the aqueous conversion of [NbOCl(OH)4]²⁻ (distorted octahedral, singlet) to [NbO2Cl(OH)2]²⁻ (trigonal bipyramidal, singlet), balanced by liquid water | ωB97M-V/SMD//B3LYP-D4 with no outer waters (remark: not checked against measurements) | ΔG° at 25 °C: 11.9 kJ/mol
aqueous reaction with reactants HF and GeH₃(GeH₃) and products GeH₃F and GeH₄, in pure water, 1 M undissociated molecules, continuum solvation only | ωB97M-V/SMD//B3LYP-D4 (remark: checked against only a few measurements; the continuum hydrates HF too weakly) | ΔG of reaction (25 °C): -28.0 kJ/mol | ΔE_rxn (electronic): -20.4 kJ/mol
polar orthorhombic ZrO₂(111) thin film (space group Pca2_1) with nitrogen-terminated VN(111) top and bottom electrodes shorted together, 6 cation planes thick, rock-salt VN strained to fit the film, abrupt single-domain model, polarization counted from cubic fluorite, at the interface that the polarization points away from | r2SCAN+rVV10 (remark: not checked against measurements; the electrode is strained by up to 6.5%; an electrode reconstructed) | areal density of O(film)–V(electrode) contacts: 4.4 per nm² | minimum distance between O in the film and V in the electrode: 1.82 angstrom | average length of interfacial contacts between O atoms of the film and V atoms of the electrode: 1.88 angstrom | areal density of Zr(film)–V(electrode) contacts: 10.9 per nm² | minimum distance between Zr in the film and V in the electrode: 3.34 angstrom | average length of interfacial contacts between Zr atoms of the film and V atoms of the electrode: 3.52 angstrom
interstitial hydrogen in amorphous indium gallium zinc oxide (In:Ga:Zn = 2:1:1), structure 5, 171 atoms per cell, EF = EC, μ = ½E(H₂) | HSE06 (remark: a learned potential made the glass; not checked against measurements) | ΔEf of the most stable configuration among the sites, q = +1: -1.43 eV | lowest formation energy over sites at charge -1, considering only hydride configurations at -1: 0.90 eV